DFT results

Task: estimate the DFT-PBEsol result for Sr2CdH6 (space group P-3m1, trigonal) (in the Sr2MgH6 lattice).
Answer: elastic Debye temperature 424.3 K

As measured, Au2Al (γ) has a formation enthalpy of -104.7 kJ/mol.
Task: estimate the DFT-r2SCAN result for Au2Al (space group P6_3/mmc, hexagonal).
Answer: energy of formation -0.2 eV per atom

Q: What does HSE06+D3(BJ) give for Hf3Se4Te2 (space group C2/m, monoclinic) (at a pressure of 1 GPa)?
A: The calculated band gap is 0.4 eV.

Task: estimate the DFT-PBEsol result for BeMg3SeTe3 (space group Amm2, orthorhombic).
Answer: density 3.950 g/cm³, mean distance to the nearest neighbour 2.512 Å, lattice constant a 4.277 Å, lattice constant b 8.658 Å, lattice constant c 12.35 Å and mean distance from the Mg site to its 4 nearest neighbours 2.705 Å

Task: estimate the DFT-HSE06 result for SrNiPdInSi (space group Pma2, orthorhombic).
Answer: calculated band gap 0.0 eV

Q: What does DFT-r2SCAN give for Fr2NaLiSe2 (space group P-4m2) (+1.5% uniaxial strain along [100])?
A: The onset of strong absorption (10 per μm) is 3.534 eV, the reflectance at 589 nm is 14.61 %, the refractive index at 589 nm is 2.237, the extinction coefficient at 589 nm is 0.000, the refractive index at 193 nm is 1.581 and the extinction coefficient at 193 nm is 1.267.

Q: What does r2SCAN+SOC give for Hf4ZrN4 (space group I4/m, tetragonal) ((001) plane strained biaxially by -1%) (remark: doubtful: the average over energy may be far from the value at the Fermi level itself, and can even change the other way)?
A: The density of states within about 0.2 eV of the Fermi level is 0.431 states/eV per atom.

Q: What does DFT-PBEsol give for Fe5CoPd3Pt (space group Pmm2, orthorhombic)?
A: The lattice constant a is 2.660 Å, the lattice constant b is 3.628 Å, the lattice constant c is 13.28 Å, the density is 11.04 g/cm³ and the mean distance to the nearest neighbour is 2.550 Å.

Task: estimate the PBEsol+D3(BJ) result for CaAuAs (space group P-6m2, hexagonal) (-2.4% [1-100] uniaxial strain).
Answer: volume 21 Å³ per atom

Q: What does MACE-MPA-0 (machine-learned potential) give for Si7C (space group Pm, monoclinic) ((100) plane strained biaxially by +2%)?
A: The energy relative to the unstrained cell is 6.992 meV/atom and the mean in-plane stress, positive in tension is 3.104 GPa.

Task: estimate the WC result for Pb5CdS3Te3 (space group P3m1, trigonal) (remark: doubtful: the gap is so narrow that the bands may be inverted).
Answer: mean electron mass 0.18 electron masses

Task: estimate the DFT-HSE06 result for K2CdSiTe4 (space group Fmm2, orthorhombic) ((010) plane strained biaxially by +2.25%).
Answer: calculated band gap 1.4 eV

Q: What does DFT-r2SCAN give for ordered Hg0.75Mg0.25S (space group Amm2, orthorhombic)?
A: The hole mass (harmonic mean over directions) is 0.194 m_e, the shear modulus (Hill average) is 15.78 GPa, the Young's modulus (Hill average) is 43.44 GPa, the Poisson's ratio (Hill average) is 0.377 and the longitudinal speed of sound in a polycrystal is 3.584 km/s.

Task: estimate the SevenNet-l3i5 (machine-learned potential) result for Hf2TiCrN4 (space group Pmm2, orthorhombic).
Answer: lowest optical phonon at the zone centre (negative if imaginary) -75.85 cm⁻¹

Task: estimate the SevenNet-l3i5 (machine-learned potential) result for LuCu6S8 (space group Fm-3m, cubic).
Answer: longitudinal speed of sound in a polycrystal 4.604 km/s, transverse speed of sound in a polycrystal 1.431 km/s and elastic Debye temperature 171.5 K

Task: estimate the HSE06+D3 result for selenium dioxide (SeO2) (space group P2_12_12_1, orthorhombic) (at a pressure of 1 GPa).
Answer: calculated smallest direct gap 4.911 eV